DFT results

According to hybrid DFT (HSE06), a Mo substitutional on Ga in GaP (in its lowest form at each charge) (remark: not checked against measurements) has a change in defect formation energy at -1.5% volumetric strain under hydrostatic deformation, charge state -1, Fermi level at the VBM of 8 meV, a change in defect formation energy at +1.5% volumetric strain under hydrostatic deformation, charge state -1, Fermi level at the VBM of -7 meV, a formation energy relative to the unstrained crystal at -2% biaxial strain in the (001) plane, most stable orientation, defect charge -1, Fermi energy at the valence band edge of -76 meV, a formation energy relative to the unstrained crystal at +2% biaxial strain in the (001) plane, most stable orientation, defect charge -1, Fermi energy at the valence band edge of -152 meV, a formation enthalpy change of the defect in charge state -1 with uniaxial loading along [110] to -1% strain, preferred orientation, Fermi energy at the valence-band edge of -58 meV and a formation enthalpy change of the defect in charge state -1 with uniaxial loading along [110] to +1% strain, preferred orientation, Fermi energy at the valence-band edge of -38 meV. According to hybrid DFT (HSE06), the complex formed by a Lu substitutional on Hf and a Ta substitutional on Hf in monoclinic HfO2 in P2_1/c, no. 14 (in its lowest form at each charge) (remark: the supercell may bias an open shell's anisotropy; not checked against measurements) has a change in defect formation energy at -1.5% volumetric strain under hydrostatic deformation, charge state -1, Fermi level at the VBM of 77 meV, a change in defect formation energy at +1.5% volumetric strain under hydrostatic deformation, charge state -1, Fermi level at the VBM of -62 meV, a formation energy at -2% (001) biaxial strain relative to the unstrained crystal, charge state -1, Fermi level at the valence band maximum of 185 meV, a formation energy at +2% (001) biaxial strain relative to the unstrained crystal, charge state -1, Fermi level at the valence band maximum of -161 meV, a formation energy change ΔE_form at the VBM for defect charge -1 (uniaxial stress ∥ [100], -1% strain) of 62 meV and a formation energy change ΔE_form at the VBM for defect charge -1 (uniaxial stress ∥ [100], +1% strain) of -63 meV. According to hybrid DFT (HSE06), the complex formed by a C substitutional on O and a F substitutional on O in sapphire (Al2O3) (in its lowest form at each charge) (remark: the supercell may bias an open shell's anisotropy; not checked against measurements) has a ΔE^f (q = 0, hydrostatic, ΔV/V0 = -1.5%) of 186 meV, a ΔE^f (q = 0, hydrostatic, ΔV/V0 = +1.5%) of -186 meV, a formation enthalpy change of the defect in charge state 0 with -2% equibiaxial strain in the (001) plane of 344 meV, a formation enthalpy change of the defect in charge state 0 with +2% equibiaxial strain in the (001) plane of -368 meV, a formation enthalpy change of the defect in charge state 0 with uniaxial loading along [100] to -1% strain, preferred orientation of 48 meV and a formation enthalpy change of the defect in charge state 0 with uniaxial loading along [100] to +1% strain, preferred orientation of -75 meV. According to hybrid DFT (HSE06), F on C's site next to Ti on Si's site in 4H-SiC in P63mc (in its lowest form at each charge) (remark: not checked against measurements) has a ΔE^f (q = 0, hydrostatic, ΔV/V0 = -1.5%) of 208 meV, a ΔE^f (q = 0, hydrostatic, ΔV/V0 = +1.5%) of -210 meV, a formation enthalpy change of the defect in charge state 0 with -2% equibiaxial strain in the (001) plane of -41 meV, a formation enthalpy change of the defect in charge state 0 with +2% equibiaxial strain in the (001) plane of -94 meV, a formation enthalpy change of the defect in charge state 0 with uniaxial loading along [100] to -1% strain, preferred orientation of -5 meV and a formation enthalpy change of the defect in charge state 0 with uniaxial loading along [100] to +1% strain, preferred orientation of -25 meV. According to hybrid DFT (HSE06), the complex formed by a Sn substitutional on Ga and the Ga vacancy in GaN (in its lowest form at each charge) (remark: not checked against measurements) has a change in defect formation energy at -1.5% volumetric strain under hydrostatic deformation, charge state -1, Fermi level at the VBM of 149 meV, a change in defect formation energy at +1.5% volumetric strain under hydrostatic deformation, charge state -1, Fermi level at the VBM of -161 meV, a formation energy at -2% (001) biaxial strain relative to the unstrained crystal, charge state -1, Fermi level at the valence band maximum of 248 meV, a formation energy at +2% (001) biaxial strain relative to the unstrained crystal, charge state -1, Fermi level at the valence band maximum of -524 meV, a formation enthalpy change of the defect in charge state -1 with uniaxial loading along [100] to -1% strain, preferred orientation, Fermi energy at the valence-band edge of -2 meV and a formation enthalpy change of the defect in charge state -1 with uniaxial loading along [100] to +1% strain, preferred orientation, Fermi energy at the valence-band edge of -114 meV.